r2SCAN on r2SCAN+rVV10 geometries gives a surface O atom (bonded to Hf, and to Hf of the adsorbate; 0.7 Å above the adsorbate-free surface's top heavy atom) beside the adsorbed product of the step O-H* + (O)2HfCl2* → (O)3HfCl* + HCl (earlier: HfCl4 binds at O-H and loses Cl as HCl, then the grafted group loses Cl as HCl to another O-H) on hydroxylated monoclinic HfO2(001), with 7.6 bridging OH per nm² (coverage 0.95 per nm²) (remark: the product may have lower forms) a Bader charge of O (ground state) of -1.22 e and a Bader charge of O (with the core hole, counting its charge) of -0.73 e.
r2SCAN molecular dynamics gives the recoil ejection of SiBr3 from the surface of bare p(2×2) buckled-dimer (100) surface of silicon modified by adding 10.2 bromine atoms per square nanometer (2.69 eV center-of-mass recoil of SiBr3 along the outward normal, with its Si atom 1.15 Å below the highest atom and 1 Si-Si bond to the substrate, cell area 1.18 nm², T = 0 K, one trajectory) a gain in potential energy (at 39.58 fs) of 0.49 eV, a gain in potential energy (at 83.3 fs) of 1.28 eV and a gain in potential energy (at 150.87 fs) of 1.98 eV.
r2SCAN+rVV10 predicts that the ligand transfer F* + HCOOH → HCOO* + HF, which hands HCOO to a top Ga atom (originally bonded to 5 F) on GaF3(01-12) at its fivefold site (2.01 nm² cell) has a zero-point correction to the activation barrier (from the adsorbed state) of -0.08 eV, a zero-point correction to the transition-state energy (relative to the separated reactants) of 0.00 eV, a zero-point correction to the adsorption energy before reaction of 0.08 eV and a zero-point correction to the reaction energy (from the separated reactants to the separated products) of -0.04 eV.
r2SCAN predicts that monoclinic (P21/c) HfO2 with Ca on 3.12% of the cation sites, compensating vacancies on 1.56% of the O sites and uncompensated vacancies on 1.56% of the O sites (stress-free, one quasi-random Hf31CaO62 cell) (remark: not checked against measurements) has a mean static permittivity (at fixed strain) of 17.6, a mean optical permittivity of 4.65, a lowest principal static permittivity (at fixed strain) of 14.7, a middle principal static permittivity (at fixed strain) of 18.3 and a highest principal static permittivity (at fixed strain) of 19.7.
transition-state theory on r2SCAN+rVV10 gives the reaction Ge-Se + HBr → Ge-Br + H-Se of one molecule with one Ge-Se bond in amorphous GeSe2 (at one 2.39 Å bond picked for a low transition state, with the attacked Ge bonded to 4 Se, and the leaving Se to 2 Ge at an angle of 103° to the bond) (remark: not checked against measurements; a learned potential made the glass; may be several orders of magnitude too high; the highest of 3 saddles; a higher saddle may lie on the way; no tunnelling or back reaction) a log10 of the rate constant in s⁻¹ (once the molecule is beside the bond, 25 °C) of 4.1.
HSE06 ΔSCF gives an Al atom (bonded to 4 O at 1.76 to 1.80 Å; 2.5 Å from the defect's centre; 1.6 Å into the amorphous Al2O3 from the interface at the N face (000-1) of GaN) at an N vacancy (charge +1; 0.9 Å into the GaN from the interface at the N face (000-1) of GaN) in a stack of GaN(0001)–Al2O3 interface structure (remark: atoms' shifts narrowly missed their lab check; one small model of the interface; the glass has partly ordered; the frozen core made Al's shifts 12% off in test molecules) a core-level Al 2p binding-energy shift (relative to the same atom without the defect) of 0.74 eV.
r2SCAN predicts that ZnSe (space group F-43m) doped with 3.4×10²⁰ cm⁻³ I occupying 1.56% of the Se sublattice (periodically repeated neutral dopants, lattice constants fixed at the undoped r2SCAN values, no SOC) (remark: not checked against measurements) has a number of free electrons per dopant of 1.
rev-vdW-DF2 gives Mo(PF3)6* → Mo(PF3)5* + PF3* on the Mo/Si-terminated tetragonal MoSi2(110) surface (remark: this method missed its lab check; only an estimate, as no saddle converged) an activation barrier from the adsorbed reactant of 1.24 eV and an energy of the transition state relative to the gas-phase reactant of 0.68 eV.
RPBE on r2SCAN geometries predicts that Ag on Zr's site in amorphous ZrB2 (mean over sites) (remark: not checked against measurements; a learned potential made the glass; some hops differ from the host atom's; some hops end in hardly any well; sites were chosen for an easy hop of the host's atom) has an activation energy of the vacancy hop relative to Zr's own (barrier difference less binding) of -1.29 eV.
HSE06-D3(BJ) on r2SCAN+rVV10 geometries predicts that a bilayer of MoSiGeN4 (N-Si-N-Mo-N-Ge-N from the bottom) on MoSi2N4 in AbBcBbA CbBaBbC stacking (registry given bottom first, anions in caps, strained to a shared lattice constant a) (remark: not checked against measurements) has an electrostatic potential step (vacuum above minus below) of -586.9 mV.
G0W0@ωB97X-D3(BJ)//ωB97X-D3(BJ) predicts that gaseous CoI(CO)2 (name: dicarbonyliodocobalt) (remark: not checked against measurements) has a binding energy of occupied level 19 (counted from the highest, with levels of like energy grouped) of 36.3 eV.
PBEsol on rescaled r2SCAN geometries predicts that a S interstitial defect (S_i) in Ni2Si (dinickel silicide) [Pnma] (another low-energy site, S coordinated by 5 Ni and 2 Si, 1.54 Å from the closest ideal Si lattice site) (remark: not checked against measurements; the small cell strains the interstitial, raising its energy) has a relative energy (above r2SCAN's most stable site, which has S next to 4 Ni and 2 Si; without zero-point energy) of 0.01 eV.
LAK on r2SCAN geometries predicts that an O atom (bonded to 2 In and 1 Ga; 2.86 Å from the defect) at an O vacancy (charge +2; the missing O was bonded to 3 In and 1 Ga; nearest metals Ga at 2.2 Å, In at 2.3 Å, In at 2.8 Å and Ga at 3.9 Å) in amorphous In-Ga-Zn-O (In:Ga:Zn = 10:1:1) (remark: such values missed their lab check; a learned potential made the glass; includes a lasting rearrangement of the glass) has a quadrupole coupling C_Q of ¹⁷O of 2.81 MHz.
G0W0@ωB97X-D3(BJ)//ωB97X-D3(BJ) predicts that gaseous IrF(CO) (name: carbonylfluoroiridium) (remark: not checked against measurements) has a binding energy of occupied level 7 (counted from the highest, with levels of like energy grouped) of 13.7 eV, a binding energy of occupied level 8 (counted from the highest, with levels of like energy grouped) of 16.4 eV, a binding energy of occupied level 9 (counted from the highest, with levels of like energy grouped) of 17.3 eV, a binding energy of occupied level 10 (counted from the highest, with levels of like energy grouped) of 19.8 eV, a binding energy of occupied level 11 (counted from the highest, with levels of like energy grouped) of 34.2 eV and a binding energy of occupied level 12 (counted from the highest, with levels of like energy grouped) of 35.2 eV.
HSE06-D3(BJ)//r2SCAN+rVV10 with a ωB97M-V cluster correction gives the reaction O-H* + Ti(OtBu)4 → O-Ti(OtBu)3* + tBuOH (first ligand exchange) on α-cristobalite SiO2(101) with 4.9 single silanols per nm² (1.63 nm² cell) (remark: not checked against measurements) an adsorption energy before reaction (negative if bound) of -1.34 eV, a reaction energy (from the separated reactants to the separated products) of -1.18 eV, a reaction energy (from the separated reactants to the adsorbed products, before desorption) of -1.06 eV and a desorption energy of the gaseous product of -0.12 eV.
optB88-vdW//rev-vdW-DF2 gives the reaction Rh(acac)(CO)2* → Rh(acac)(CO)* + CO* on Rh(211) precovered with 7.3 CO per nm² (1.78 nm² cell, acac: acetylacetonate) (remark: the same calculation in rev-vdW-DF2 missed its lab check on clean surfaces' barriers) an activation barrier from the adsorbed reactant of 0.22 eV and an energy of the transition state relative to the gas-phase reactant of -2.17 eV.
r2SCAN on HSE06 geometries predicts that the F–W complex (FO–WHf) in ordered Hf0.5Zr0.5O2 [Pc] (polar orthorhombic phase, Hf and Zr in alternate (001) planes, charge 0, spin 3/2, on the O site with 2 Hf and 1 Zr at a mean 2.11 Å, about C1 symmetry, nucleus: O with 2 Zr at 2.12 to 2.25 Å, 1 W at 2.16 Å and 1 Hf at 2.23 Å, 2.16 Å from the atom with the most spin) (remark: in a test radical the isotropic part was over 25% off the all-electron value) has an isotropic ¹⁷O hyperfine coupling a of -5.39 MHz and an axial ¹⁷O hyperfine coupling b (A∥ = a + 2b) of 1.54 MHz.
HSE06 gives substitutional nitrogen (N_O) near the interface in an amorphous SiO2-on-InGaZnO4 stack, both layers amorphous (layer: amorphous InGaZnO4, distance from interface 1: 2.5 Å, bonded atoms: 1 Ga + 1 In + 1 Zn) (remark: one site in one model; the glass itself may hold the carrier; includes a wider rearrangement of the stack; not converged with the cell's size; an unsure charge correction; its depth differs with its charge; this method missed its lab check; includes rebonding) a mass-weighted displacement ΔQ between the charge states (+5/+2) of 43.4 amu^½ Å.
r2SCAN+rVV10 on rescaled rev-vdW-DF2 geometries predicts that subsurface interstitial F under the Ir(100) surface (1.7 F atoms/nm², most stable site 2.15 to 4.3 Å deep) (remark: the same calculation in rev-vdW-DF2 missed its lab check on pure metals; the real surface reconstructs, unlike this one) has an absorption energy (F taken from gaseous HF minus ½ H2, negative if exothermic) of 6.45 eV and an energy relative to F on the surface of 6.64 eV.
r2SCAN gives a N interstitial (N_i) in BN (boron nitride) [F-43m] (charge +1, D2d symmetry, local vibrational mode: the only one, mainly a stretch of N-N) an isotope shift of the harmonic wavenumber (¹⁵N in place of ¹⁴N at the defect's N) of -27.8 cm-1 and an isotope shift of the harmonic wavenumber (¹⁵N in place of ¹⁴N at an N 1.24 Å from the defect's N) of -27.7 cm-1.
PBEsol on r2SCAN geometries gives the Sb PKA in Sb2Te3 (diantimony tritelluride) (tetradymite structure, 6-fold coordinated by Te, 140-atom supercell at 0 K, r2SCAN+rVV10 lattice constants, recoil ~3° from [10-10] and 42° from a bond direction, impact parameter 2.1 Å with the Te atom 2.4 Å ahead, single trajectory at 9.95 eV recoil energy) (remark: not checked against measurements) a potential energy over the perfect crystal's (at the trajectory's highest frame) of 6.71 eV.
LAK on r2SCAN geometries predicts that an In atom (bonded to 5 O; to 6 O without the defect; 3.62 Å from the defect) at an O vacancy holding one H (charge -1; as H on metal; the missing O was bonded to 1 In and 2 Ga; nearest metals Ga at 1.3 Å, Ga at 2.0 Å, In at 2.2 Å, Ga at 3.5 Å and Ga at 3.6 Å) in a-InGaO (In:Ga = 1:5) (remark: such values missed their lab check, which had only other elements; a learned potential made the glass; metals trap two of the electrons, and in HSE06 such forms are almost never as stable as charge +1) has a quadrupole coupling C_Q of ¹¹⁵In of -223 MHz.
r2SCAN molecular dynamics gives the W PKA in WS2 (tungsten(IV) sulfide) (2H, bonded to 6 S, 150-atom periodic cell, 0 K, lattice optimised with r2SCAN+rVV10, PKA direction about 3° off a bond, pointed at that neighbour, 3° from the closest bond, 130° off the c axis, path 0.1 Å from the S atom lying 2.4 Å ahead) (remark: not checked against measurements; from the kinematics of one head-on collision with a free atom) a minimum H ion energy to give the threshold recoil (for any lasting damage) of 1200 eV, a minimum He ion energy to give the threshold recoil (for any lasting damage) of 312 eV, a minimum B ion energy to give the threshold recoil (for any lasting damage) of 124 eV, a minimum F ion energy to give the threshold recoil (for any lasting damage) of 76.6 eV, a minimum Ar ion energy to give the threshold recoil (for any lasting damage) of 44.3 eV and a minimum As ion energy to give the threshold recoil (for any lasting damage) of 31.6 eV.
r2SCAN predicts that cation-codoped polar orthorhombic ZrO2 containing Mg (6.25% of cation sites) and Mo (6.25% of cation sites) (fully relaxed (zero stress), one Zr28Mg2Mo2O64 SQS realization, single ferroelectric domain, Voigt axes 1 ∥ long lattice vector and 3 ∥ P counted from fluorite) (remark: not checked against measurements) has an elastic constant C11 of 253 GPa, an elastic constant C22 of 346 GPa, an elastic constant C33 of 350 GPa, an elastic constant C23 of 105 GPa, an elastic constant C13 of 60 GPa and an elastic constant C12 of 88 GPa.